r²SCAN run on monoclinic LiAgF₄(111) (No. 15) finished: specific surface energy = 0.35 J m-2
r²SCAN run on orthorhombic SrPdIn₃(101) (No. 62) finished: specific surface energy = 0.72 J m-2
r²SCAN run on trigonal BaSr₂MgSi₂O₈(011̄1) (No. 164) finished: specific surface energy = 1.06 J m-2
r²SCAN run on tetragonal Ba₄Ta₄O₁₁(113) (No. 123) finished: specific surface energy = 1.31 J m-2
r²SCAN run on orthorhombic LaSiAs₃(110) (No. 33) finished: specific surface energy = 0.57 J m-2
r²SCAN run on orthorhombic platinum monosilicide(101) finished: specific surface energy = 1.40 J m-2
r²SCAN run on rhombohedral Y₂SeS(022̄1) (No. 160) finished: specific surface energy = 1.10 J m-2
r2SCAN+rVV10 run on monoclinic In₂AlPS₃(111̄) (No. 8) finished: specific surface energy = 0.63 J m-2
r²SCAN run on tetragonal AgZn₂GaS₄(001) (No. 121) finished: specific surface energy = 0.63 J m-2
r2SCAN+rVV10 run on PbBi4Te7 (P-3m1), (10-14) surface finished: specific surface energy = 0.42 J m-2
r²SCAN run on tetragonal BaPt₂As₂(113) (No. 129) finished: specific surface energy = 0.58 J m-2
r²SCAN run on ScTi2N3 (Immm), (010) surface finished: specific surface energy = 1.44 J m-2
r2SCAN+rVV10 run on rhombohedral RbInBr₂(101̄7) (No. 166) (remark: perhaps lowered by a distortion) finished: specific surface energy = 0.14 J m-2
r²SCAN run on hexagonal TaAu₂(202̄1) (No. 191) finished: specific surface energy = 1.80 J m-2
r²SCAN run on hexagonal Ca₃Si₄(112̄2) (No. 176) finished: specific surface energy = 1.02 J m-2
r2SCAN+rVV10 run on monoclinic Pb₂TiO(SeO₃)₂ClF(100) (No. 4) finished: specific surface energy = 0.51 J m-2